Relaxed structures from a DFT study of Sb substituting for Si at the coincidence interface of C54 TiSi2(001) with Ta-terminated WC-type TaN(0001)

They can include metastable forms and reference structures, such as a clean host or a free molecule. Learned potentials proposed many of the starting structures, and made any amorphous part.

A slab (N57SbSi83Ta76Ti42), relaxed in r2SCAN with the first 59 atoms held:
259
Lattice="11.873 4.1324 0 2.3153 12.3972 0 0 0 34.83" pbc="T T F"
N 11.844 4.145 13.745
N 8.96 4.377 13.738
N 6.085 4.59 13.733
N 10.556 6.762 13.746
N 7.686 6.989 13.722
N 4.837 7.207 13.717
N 1.982 7.398 13.747
N 12.201 9.172 13.735
N 6.466 9.595 13.705
N 3.54 9.807 13.711
N 9.671 14.342 13.713
N 4.454 2.196 13.775
N 1.575 2.393 13.783
N 3.201 4.788 13.755
N 9.325 9.377 13.777
N 10.945 11.767 13.788
N 8.063 11.978 13.762
N 5.159 12.203 13.761
N 12.563 14.166 13.763
Ta 7.452 3.585 15.12
Ta 4.952 8.907 15.101
Ta 4.6 3.892 15.247
Ta 1.677 4.059 15.21
Ta 11.893 5.793 15.221
Ta 8.993 6.063 15.205
Ta 6.201 6.26 15.228
Ta 3.402 6.442 15.21
Ta 10.73 8.451 15.205
Ta 7.803 8.623 15.22
Ta 2.095 9.028 15.248
Ta 12.369 10.837 15.216
Ta 6.556 11.261 15.179
Ta 3.634 11.432 15.209
Ta 11.091 13.462 15.218
Ta 8.157 13.649 15.183
Ta 2.965 1.464 15.34
Ta 9.436 11.041 15.331
Ta 12.641 15.888 15.252
Si 10.111 5.504 17.448
Si 2.297 7.098 17.423
Si 11.968 9.564 17.449
Si 7.32 9.838 17.435
Si 5.025 10.939 17.399
Si 9.688 13.972 17.405
Si 5.088 2.686 17.46
Si 5.08 5.472 17.479
Si 7.348 7.04 17.46
Si 12.4 7.008 17.458
Ti 7.539 4.386 17.619
Ti 4.884 8.118 17.614
Si 2.646 9.87 17.597
Si 12.076 15.005 17.581
Ti 2.792 4.176 17.679
Ti 9.619 8.371 17.657
Ti 11.904 12.332 17.666
Ti 2.766 12.532 17.655
Ti 7.364 12.45 17.655
Si 2.771 1.491 17.88
Si 9.625 11.016 17.877
Ta 2.973 1.469 6.51
Ta 7.47 3.642 6.503
Ta 4.588 3.86 6.507
Ta 1.707 4.078 6.51
Ta 11.966 5.819 6.509
Ta 9.086 6.036 6.504
Ta 6.204 6.253 6.501
Ta 3.323 6.47 6.504
Ta 10.701 8.429 6.508
Ta 7.821 8.647 6.503
Ta 4.939 8.864 6.5
Ta 2.058 9.081 6.504
Ta 12.316 10.82 6.508
Ta 9.436 11.039 6.509
Ta 6.555 11.258 6.506
Ta 3.674 11.475 6.506
Ta 11.05 13.43 6.507
Ta 8.169 13.648 6.508
Ta 12.666 15.823 6.506
N 4.471 2.192 7.983
N 1.591 2.411 7.985
N 11.849 4.152 7.981
N 8.969 4.368 7.977
N 6.086 4.585 7.976
N 3.206 4.802 7.981
N 10.585 6.762 7.981
N 7.704 6.979 7.975
N 4.822 7.195 7.974
N 1.941 7.413 7.979
N 12.2 9.153 7.983
N 9.32 9.373 7.981
N 6.439 9.59 7.975
N 3.556 9.807 7.976
N 10.934 11.763 7.983
N 8.055 11.981 7.982
N 5.172 12.2 7.981
N 12.549 14.155 7.979
N 9.668 14.371 7.98
Ta 2.971 1.469 9.411
Ta 7.468 3.642 9.397
Ta 4.586 3.859 9.404
Ta 1.706 4.077 9.408
Ta 11.964 5.819 9.407
Ta 9.084 6.036 9.399
Ta 6.204 6.253 9.395
Ta 3.322 6.469 9.399
Ta 10.7 8.429 9.405
Ta 7.821 8.647 9.398
Ta 4.939 8.864 9.392
Ta 2.058 9.08 9.4
Ta 12.316 10.82 9.406
Ta 9.436 11.039 9.409
Ta 6.554 11.258 9.401
Ta 3.672 11.475 9.401
Ta 11.05 13.429 9.404
Ta 8.168 13.647 9.404
Ta 12.665 15.823 9.402
N 4.823 7.195 10.845
N 6.442 9.592 10.847
N 3.555 9.808 10.849
N 4.466 2.191 10.867
N 1.59 2.409 10.869
N 11.846 4.152 10.86
N 8.968 4.368 10.852
N 6.084 4.584 10.852
N 3.205 4.799 10.859
N 10.582 6.762 10.859
N 7.703 6.98 10.851
N 1.944 7.412 10.858
N 12.2 9.154 10.862
N 9.322 9.376 10.861
N 10.935 11.761 10.864
N 8.057 11.98 10.861
N 5.171 12.204 10.863
N 12.551 14.155 10.859
N 9.668 14.368 10.855
Ta 2.965 1.468 12.335
Ta 7.467 3.639 12.291
Ta 4.583 3.856 12.313
Ta 1.704 4.075 12.317
Ta 11.957 5.819 12.316
Ta 9.082 6.037 12.303
Ta 6.2 6.252 12.294
Ta 3.327 6.464 12.304
Ta 10.699 8.433 12.312
Ta 7.825 8.654 12.299
Ta 4.942 8.866 12.281
Ta 2.059 9.081 12.308
Ta 12.321 10.821 12.314
Ta 9.443 11.039 12.332
Ta 6.557 11.261 12.303
Ta 3.67 11.477 12.304
Ta 11.054 13.424 12.311
Ta 8.168 13.643 12.307
Ta 12.662 15.821 12.311
Ti 3.792 6.248 19.618
Ti 8.612 6.257 19.618
Si 8.683 3.512 19.706
Si 6.183 4.842 19.688
Si 10.971 4.838 19.718
Si 1.404 4.873 19.69
Si 10.997 7.626 19.676
Si 6.228 7.659 19.692
Si 3.729 8.992 19.702
Ti 6.156 10.381 19.703
Si 13.293 11.805 19.718
Ti 8.563 14.52 19.716
Ti 1.458 2.143 19.802
Si 3.916 3.473 19.787
Si 8.492 9.032 19.772
Ti 10.946 10.358 19.795
Si 3.856 11.782 19.792
Si 8.535 11.799 19.832
Si 6.189 13.108 19.839
Si 10.865 13.126 19.806
Ti 13.3 14.521 19.773
Si 3.788 4.878 21.842
Si 8.546 4.877 21.829
Ti 6.2 6.244 21.833
Si 3.847 7.624 21.816
Si 8.6 7.631 21.837
Si 1.451 0.722 21.902
Ti 3.857 2.124 21.938
Si 1.504 3.543 21.896
Si 6.272 3.527 21.873
Ti 1.435 6.25 21.85
Ti 10.97 6.25 21.855
Si 6.133 8.971 21.854
Si 10.897 8.955 21.882
Ti 3.791 10.365 21.873
Ti 8.538 10.38 21.916
Si 6.205 11.746 21.918
Si 10.936 11.776 21.894
Si 13.269 13.124 21.869
Si 8.507 13.15 21.924
Ti 10.913 14.546 21.887
Si 13.323 15.91 21.884
Si 4.968 6.928 23.943
Si 0.306 1.44 24.012
Si 2.593 2.807 24.03
Si 7.36 2.799 24.039
Ti 5.005 4.183 23.989
Ti 9.769 4.182 23.985
Si 2.655 5.561 24
Si 7.416 5.565 23.999
Si 9.718 6.913 23.963
Ti 2.629 8.311 23.968
Ti 7.385 8.32 24.002
Ti 12.121 8.305 24.008
Si 5.033 9.717 23.973
Si 9.788 9.712 24.002
Si 2.582 11.072 24.01
Si 12.104 11.056 23.968
Ti 4.984 12.456 24.024
Ti 9.742 12.471 24.031
Si 12.147 13.839 23.968
Si 7.34 11.069 24.068
Si 7.39 13.828 24.074
Si 2.688 1.452 26.146
Si 4.955 5.609 26.087
Si 9.773 5.565 26.11
Si 2.544 6.946 26.109
Si 7.295 6.931 26.148
Si 12.073 6.931 26.146
Ti 4.995 8.313 26.081
Ti 9.745 8.28 26.105
Si 2.67 9.675 26.117
Si 12.085 9.738 26.107
Si 5.022 11.036 26.129
Si 9.705 11.028 26.106
Ti 12.108 12.448 26.081
Si 12.145 15.168 26.098
Si 5.009 2.819 26.158
Ti 2.586 4.191 26.209
Ti 7.385 4.202 26.195
Si 7.451 9.7 26.196
Ti 2.629 12.449 26.19
Si 9.809 13.831 26.234
Ti 7.385 12.452 26.275
Ti 1.406 2.132 28.243
Si 8.818 3.326 28.248
Si 10.791 4.904 28.233
Si 1.172 4.953 28.247
Si 5.938 5.082 28.24
Ti 8.461 6.098 28.235
Ti 3.693 6.279 28.239
Si 3.836 8.953 28.25
Ti 10.793 10.363 28.237
Ti 13.392 14.512 28.246
Ti 6.341 2.376 28.271
Si 3.978 3.487 28.272
Si 10.889 7.569 28.315
Si 6.141 7.684 28.308
Ti 6.235 10.341 28.276
Si 3.936 11.581 28.264
Si 13.262 11.774 28.253
Si 5.914 13.155 28.31
Si 8.647 8.679 28.403
Si 11.113 13.045 28.362
Sb 8.345 12.153 29.104

A slab (N57SbSi83Ta76Ti42), relaxed in r2SCAN with the first 59 atoms held:
259
Lattice="11.873 4.1324 0 2.3153 12.3972 0 0 0 34.83" pbc="T T F"
N 11.844 4.145 13.745
N 8.96 4.377 13.738
N 6.085 4.59 13.733
N 10.556 6.762 13.746
N 7.686 6.989 13.722
N 4.837 7.207 13.717
N 1.982 7.398 13.747
N 12.201 9.172 13.735
N 6.466 9.595 13.705
N 3.54 9.807 13.711
N 9.671 14.342 13.713
N 4.454 2.196 13.775
N 1.575 2.393 13.783
N 3.201 4.788 13.755
N 9.325 9.377 13.777
N 10.945 11.767 13.788
N 8.063 11.978 13.762
N 5.159 12.203 13.761
N 12.563 14.166 13.763
Ta 7.452 3.585 15.12
Ta 4.952 8.907 15.101
Ta 4.6 3.892 15.247
Ta 1.677 4.059 15.21
Ta 11.893 5.793 15.221
Ta 8.993 6.063 15.205
Ta 6.201 6.26 15.228
Ta 3.402 6.442 15.21
Ta 10.73 8.451 15.205
Ta 7.803 8.623 15.22
Ta 2.095 9.028 15.248
Ta 12.369 10.837 15.216
Ta 6.556 11.261 15.179
Ta 3.634 11.432 15.209
Ta 11.091 13.462 15.218
Ta 8.157 13.649 15.183
Ta 2.965 1.464 15.34
Ta 9.436 11.041 15.331
Ta 12.641 15.888 15.252
Si 10.111 5.504 17.448
Si 2.297 7.098 17.423
Si 11.968 9.564 17.449
Si 7.32 9.838 17.435
Si 5.025 10.939 17.399
Si 9.688 13.972 17.405
Si 5.088 2.686 17.46
Si 5.08 5.472 17.479
Si 7.348 7.04 17.46
Si 12.4 7.008 17.458
Ti 7.539 4.386 17.619
Ti 4.884 8.118 17.614
Si 2.646 9.87 17.597
Si 12.076 15.005 17.581
Ti 2.792 4.176 17.679
Ti 9.619 8.371 17.657
Ti 11.904 12.332 17.666
Ti 2.766 12.532 17.655
Ti 7.364 12.45 17.655
Si 2.771 1.491 17.88
Si 9.625 11.016 17.877
Ta 2.973 1.469 6.51
Ta 7.47 3.642 6.503
Ta 4.588 3.86 6.507
Ta 1.707 4.078 6.51
Ta 11.966 5.819 6.509
Ta 9.086 6.036 6.504
Ta 6.204 6.253 6.501
Ta 3.323 6.47 6.504
Ta 10.701 8.429 6.508
Ta 7.821 8.647 6.503
Ta 4.939 8.864 6.5
Ta 2.058 9.081 6.504
Ta 12.316 10.82 6.508
Ta 9.436 11.039 6.509
Ta 6.555 11.258 6.506
Ta 3.674 11.475 6.506
Ta 11.05 13.43 6.507
Ta 8.169 13.648 6.508
Ta 12.666 15.823 6.506
N 4.471 2.192 7.983
N 1.591 2.411 7.985
N 11.849 4.152 7.981
N 8.969 4.368 7.977
N 6.086 4.585 7.976
N 3.206 4.802 7.981
N 10.585 6.762 7.981
N 7.704 6.979 7.975
N 4.822 7.195 7.974
N 1.941 7.413 7.979
N 12.2 9.153 7.983
N 9.32 9.373 7.981
N 6.439 9.59 7.975
N 3.556 9.807 7.976
N 10.934 11.763 7.983
N 8.055 11.981 7.982
N 5.172 12.2 7.981
N 12.549 14.155 7.98
N 9.668 14.371 7.98
Ta 2.971 1.469 9.411
Ta 7.468 3.642 9.397
Ta 4.586 3.858 9.404
Ta 1.706 4.077 9.408
Ta 11.964 5.819 9.407
Ta 9.084 6.036 9.399
Ta 6.204 6.253 9.395
Ta 3.322 6.469 9.399
Ta 10.7 8.429 9.405
Ta 7.821 8.647 9.398
Ta 4.939 8.864 9.392
Ta 2.058 9.08 9.4
Ta 12.316 10.82 9.406
Ta 9.436 11.039 9.409
Ta 6.554 11.258 9.401
Ta 3.672 11.475 9.402
Ta 11.05 13.429 9.404
Ta 8.168 13.647 9.404
Ta 12.665 15.823 9.402
N 4.823 7.195 10.845
N 6.442 9.592 10.847
N 3.555 9.808 10.849
N 4.466 2.191 10.867
N 1.59 2.409 10.869
N 11.846 4.152 10.86
N 8.968 4.368 10.852
N 6.084 4.584 10.852
N 3.205 4.799 10.859
N 10.582 6.762 10.859
N 7.703 6.98 10.851
N 1.944 7.412 10.858
N 12.2 9.154 10.862
N 9.322 9.376 10.861
N 10.935 11.761 10.865
N 8.057 11.98 10.861
N 5.171 12.204 10.863
N 12.551 14.155 10.86
N 9.668 14.368 10.855
Ta 2.965 1.468 12.335
Ta 7.467 3.639 12.291
Ta 4.583 3.855 12.313
Ta 1.704 4.075 12.317
Ta 11.957 5.819 12.316
Ta 9.082 6.037 12.303
Ta 6.201 6.252 12.294
Ta 3.327 6.464 12.304
Ta 10.699 8.433 12.312
Ta 7.825 8.654 12.299
Ta 4.942 8.866 12.281
Ta 2.059 9.081 12.308
Ta 12.321 10.821 12.314
Ta 9.443 11.039 12.332
Ta 6.557 11.261 12.303
Ta 3.67 11.477 12.304
Ta 11.054 13.424 12.311
Ta 8.168 13.643 12.307
Ta 12.662 15.821 12.311
Ti 8.615 6.25 19.61
Ti 3.794 6.253 19.623
Si 8.682 3.502 19.709
Si 6.185 4.846 19.686
Si 10.968 4.831 19.726
Si 1.409 4.88 19.693
Si 10.999 7.621 19.675
Si 6.233 7.66 19.683
Si 3.725 8.992 19.713
Ti 6.152 10.382 19.684
Si 13.296 11.807 19.726
Ti 8.564 14.521 19.714
Ti 1.456 2.144 19.801
Si 3.913 3.478 19.782
Si 8.485 9.029 19.767
Ti 10.947 10.353 19.797
Si 3.849 11.777 19.801
Si 8.531 11.792 19.83
Si 6.192 13.11 19.828
Si 10.864 13.117 19.809
Ti 13.297 14.52 19.787
Si 8.571 4.862 21.822
Ti 6.194 6.256 21.826
Si 3.854 7.631 21.84
Si 8.623 7.616 21.812
Si 6.1 8.976 21.819
Si 1.436 0.727 21.899
Ti 3.854 2.121 21.913
Si 6.269 3.53 21.868
Si 1.502 3.552 21.89
Si 3.799 4.875 21.851
Ti 1.444 6.256 21.865
Ti 10.969 6.251 21.862
Si 10.907 8.95 21.893
Ti 3.785 10.364 21.9
Ti 8.549 10.374 21.912
Si 6.172 11.747 21.881
Si 10.964 11.767 21.897
Si 13.279 13.117 21.894
Si 8.516 13.153 21.907
Ti 10.924 14.529 21.895
Si 13.312 15.914 21.92
Si 7.429 5.529 23.916
Ti 7.388 8.376 23.891
Si 0.283 1.438 24.025
Si 2.604 2.804 23.991
Si 7.366 2.76 24.003
Ti 5.032 4.188 24.028
Si 2.693 5.595 23.976
Si 5.02 6.941 24.034
Si 9.712 6.965 23.998
Ti 2.652 8.309 24.012
Ti 12.141 8.316 24.023
Si 5.049 9.705 24.033
Si 9.811 9.7 24.015
Si 2.567 11.05 24.028
Si 7.32 11.122 23.985
Si 12.111 11.053 24.024
Ti 4.963 12.45 24.003
Ti 9.74 12.423 24.001
Si 7.378 13.829 24.038
Si 12.147 13.8 24.024
Ti 9.758 4.197 24.058
Si 7.334 6.994 25.838
Si 2.621 1.46 26.118
Ti 7.324 4.1 26.129
Ti 2.735 4.204 26.107
Si 2.768 6.92 26.143
Si 12.171 6.957 26.135
Si 7.421 9.815 26.055
Si 9.792 11.021 26.139
Si 4.908 11.086 26.148
Si 9.736 13.78 26.118
Si 4.945 2.757 26.178
Si 5.169 5.6 26.19
Ti 9.761 8.362 26.217
Si 2.674 9.681 26.169
Si 12.248 9.672 26.156
Ti 2.542 12.41 26.185
Ti 7.34 12.43 26.181
Ti 12.173 12.414 26.214
Si 12.009 15.095 26.168
Ti 5.128 8.342 26.275
Sb 9.693 5.615 26.603
Ti 7.16 6.159 28.06
Si 7.791 8.67 28.08
Si 10.681 13.062 28.25
Ti 8.343 14.097 28.239
Ti 1.389 2.117 28.282
Si 1.653 4.866 28.336
Ti 3.997 6.183 28.309
Si 1.742 7.486 28.286
Si 11.334 7.904 28.292
Si 3.71 9.094 28.35
Ti 11.173 10.487 28.276
Ti 6.207 10.604 28.288
Si 8.759 11.405 28.278
Si 3.841 11.741 28.328
Si 5.895 13.239 28.257
Ti 13.2 14.419 28.282
Si 8.329 3.173 28.357
Si 3.71 3.426 28.363
Si 6.03 4.123 28.705
Si 11.338 4.527 28.731
Si 5.704 8.084 29.037

A slab (N57Si84Ta76Ti42), relaxed in r2SCAN with the first 59 atoms held:
259
Lattice="11.873 4.1324 0 2.3153 12.3972 0 0 0 34.83" pbc="T T F"
N 11.844 4.145 13.745
N 8.96 4.377 13.738
N 6.085 4.59 13.733
N 10.556 6.762 13.746
N 7.686 6.989 13.722
N 4.837 7.207 13.717
N 1.982 7.398 13.747
N 12.201 9.172 13.735
N 6.466 9.595 13.705
N 3.54 9.807 13.711
N 9.671 14.342 13.713
N 4.454 2.196 13.775
N 1.575 2.393 13.783
N 3.201 4.788 13.755
N 9.325 9.377 13.777
N 10.945 11.767 13.788
N 8.063 11.978 13.762
N 5.159 12.203 13.761
N 12.563 14.166 13.763
Ta 7.452 3.585 15.12
Ta 4.952 8.907 15.101
Ta 4.6 3.892 15.247
Ta 1.677 4.059 15.21
Ta 11.893 5.793 15.221
Ta 8.993 6.063 15.205
Ta 6.201 6.26 15.228
Ta 3.402 6.442 15.21
Ta 10.73 8.451 15.205
Ta 7.803 8.623 15.22
Ta 2.095 9.028 15.248
Ta 12.369 10.837 15.216
Ta 6.556 11.261 15.179
Ta 3.634 11.432 15.209
Ta 11.091 13.462 15.218
Ta 8.157 13.649 15.183
Ta 2.965 1.464 15.34
Ta 9.436 11.041 15.331
Ta 12.641 15.888 15.252
Si 10.111 5.504 17.448
Si 2.297 7.098 17.423
Si 11.968 9.564 17.449
Si 7.32 9.838 17.435
Si 5.025 10.939 17.399
Si 9.688 13.972 17.405
Si 5.088 2.686 17.46
Si 5.08 5.472 17.479
Si 7.348 7.04 17.46
Si 12.4 7.008 17.458
Ti 7.539 4.386 17.619
Ti 4.884 8.118 17.614
Si 2.646 9.87 17.597
Si 12.076 15.005 17.581
Ti 2.792 4.176 17.679
Ti 9.619 8.371 17.657
Ti 11.904 12.332 17.666
Ti 2.766 12.532 17.655
Ti 7.364 12.45 17.655
Si 2.771 1.491 17.88
Si 9.625 11.016 17.877
Ta 2.973 1.469 6.51
Ta 7.47 3.642 6.503
Ta 4.588 3.86 6.507
Ta 1.707 4.078 6.51
Ta 11.966 5.819 6.509
Ta 9.086 6.036 6.504
Ta 6.204 6.253 6.501
Ta 3.323 6.47 6.504
Ta 10.701 8.429 6.508
Ta 7.821 8.647 6.503
Ta 4.939 8.864 6.5
Ta 2.058 9.081 6.504
Ta 12.316 10.82 6.508
Ta 9.436 11.039 6.509
Ta 6.555 11.258 6.506
Ta 3.674 11.475 6.506
Ta 11.05 13.43 6.507
Ta 8.169 13.648 6.508
Ta 12.666 15.823 6.506
N 4.471 2.192 7.983
N 1.591 2.411 7.985
N 11.849 4.152 7.981
N 8.969 4.368 7.977
N 6.086 4.585 7.976
N 3.206 4.802 7.981
N 10.585 6.762 7.981
N 7.704 6.979 7.975
N 4.822 7.195 7.974
N 1.941 7.413 7.979
N 12.2 9.153 7.983
N 9.32 9.373 7.981
N 6.439 9.59 7.975
N 3.556 9.807 7.976
N 10.934 11.763 7.983
N 8.055 11.981 7.982
N 5.172 12.2 7.981
N 12.549 14.155 7.98
N 9.668 14.371 7.98
Ta 2.971 1.469 9.411
Ta 7.468 3.642 9.397
Ta 4.586 3.858 9.404
Ta 1.706 4.077 9.408
Ta 11.964 5.819 9.407
Ta 9.084 6.036 9.399
Ta 6.204 6.253 9.395
Ta 3.322 6.469 9.399
Ta 10.7 8.429 9.405
Ta 7.821 8.647 9.398
Ta 4.939 8.864 9.392
Ta 2.058 9.08 9.4
Ta 12.316 10.82 9.406
Ta 9.436 11.039 9.409
Ta 6.554 11.258 9.401
Ta 3.672 11.475 9.402
Ta 11.05 13.429 9.404
Ta 8.168 13.647 9.404
Ta 12.665 15.823 9.402
N 4.823 7.195 10.845
N 6.442 9.592 10.847
N 3.555 9.808 10.849
N 4.466 2.191 10.867
N 1.59 2.409 10.869
N 11.846 4.152 10.86
N 8.968 4.368 10.852
N 6.084 4.584 10.852
N 3.205 4.799 10.859
N 10.582 6.762 10.859
N 7.703 6.98 10.851
N 1.944 7.412 10.858
N 12.2 9.154 10.862
N 9.322 9.376 10.861
N 10.935 11.761 10.865
N 8.057 11.98 10.861
N 5.171 12.204 10.863
N 12.551 14.155 10.86
N 9.668 14.368 10.855
Ta 2.965 1.468 12.335
Ta 7.467 3.639 12.291
Ta 4.583 3.855 12.313
Ta 1.704 4.075 12.317
Ta 11.957 5.819 12.316
Ta 9.082 6.037 12.303
Ta 6.2 6.252 12.294
Ta 3.327 6.464 12.304
Ta 10.699 8.433 12.312
Ta 7.825 8.654 12.299
Ta 4.942 8.866 12.281
Ta 2.059 9.081 12.308
Ta 12.321 10.821 12.314
Ta 9.443 11.039 12.332
Ta 6.557 11.261 12.303
Ta 3.67 11.477 12.304
Ta 11.054 13.424 12.311
Ta 8.168 13.643 12.307
Ta 12.662 15.821 12.311
Ti 3.795 6.253 19.624
Ti 8.615 6.252 19.613
Si 8.68 3.5 19.706
Si 6.186 4.845 19.685
Si 10.969 4.831 19.724
Si 1.409 4.881 19.694
Si 10.999 7.623 19.674
Si 6.233 7.662 19.683
Si 3.723 8.991 19.712
Ti 6.152 10.381 19.687
Si 13.295 11.807 19.728
Ti 8.563 14.52 19.714
Ti 1.456 2.144 19.799
Si 3.913 3.478 19.783
Si 8.485 9.025 19.772
Ti 10.946 10.352 19.799
Si 3.849 11.775 19.797
Si 8.53 11.789 19.832
Si 6.191 13.109 19.828
Si 10.863 13.115 19.81
Ti 13.296 14.517 19.783
Si 8.572 4.862 21.815
Ti 6.189 6.257 21.819
Si 3.852 7.631 21.84
Si 8.627 7.616 21.828
Si 6.105 8.975 21.826
Si 1.437 0.726 21.892
Ti 3.852 2.121 21.915
Si 6.266 3.529 21.866
Si 1.498 3.552 21.888
Si 3.796 4.876 21.851
Ti 1.441 6.256 21.868
Ti 10.964 6.252 21.858
Si 10.905 8.949 21.898
Ti 3.788 10.363 21.896
Ti 8.548 10.372 21.919
Si 6.173 11.746 21.883
Si 10.962 11.765 21.904
Si 13.272 13.121 21.898
Si 8.514 13.153 21.911
Ti 10.923 14.528 21.892
Si 13.312 15.913 21.907
Si 7.415 5.52 23.893
Ti 7.386 8.367 23.904
Si 0.286 1.446 24.001
Si 2.601 2.811 23.989
Si 7.368 2.765 23.999
Ti 5.031 4.191 24.027
Ti 9.76 4.2 24.043
Si 2.692 5.595 23.977
Si 5.021 6.94 24.029
Si 9.722 6.913 24.043
Ti 2.648 8.308 24.01
Ti 12.138 8.312 24.026
Si 5.046 9.704 24.035
Si 9.806 9.685 24.025
Si 2.562 11.048 24.007
Si 7.32 11.125 23.991
Si 12.106 11.051 24.03
Ti 9.738 12.426 24.007
Ti 4.959 12.451 24.002
Si 7.375 13.834 24.043
Si 12.136 13.813 24.035
Si 7.437 6.932 25.836
Si 2.589 1.476 26.11
Ti 7.365 4.137 26.103
Ti 2.719 4.204 26.105
Si 2.76 6.923 26.141
Si 12.013 6.887 26.149
Si 7.414 9.821 26.058
Si 9.792 11.015 26.141
Ti 2.504 12.431 26.138
Si 9.738 13.8 26.117
Si 4.954 2.771 26.186
Si 5.19 5.612 26.185
Ti 9.742 8.325 26.221
Si 2.656 9.691 26.152
Si 12.223 9.656 26.16
Si 4.893 11.097 26.154
Ti 7.338 12.437 26.192
Ti 12.168 12.424 26.222
Si 12.01 15.182 26.175
Si 9.716 5.63 26.335
Ti 5.142 8.335 26.264
Ti 7.286 6.133 28.059
Si 7.799 8.67 28.075
Si 10.705 13.126 28.235
Si 5.877 13.244 28.238
Ti 8.359 14.125 28.249
Ti 1.378 2.135 28.286
Si 8.416 3.331 28.318
Si 1.603 4.856 28.307
Ti 3.99 6.179 28.294
Si 1.734 7.491 28.289
Si 11.259 7.843 28.282
Si 3.712 9.094 28.322
Ti 11.156 10.482 28.28
Ti 6.175 10.594 28.29
Si 8.749 11.41 28.266
Si 3.752 11.799 28.308
Ti 13.208 14.444 28.265
Si 3.703 3.442 28.36
Si 11.159 4.651 28.507
Si 6.029 4.153 28.661
Si 5.714 8.061 29.008
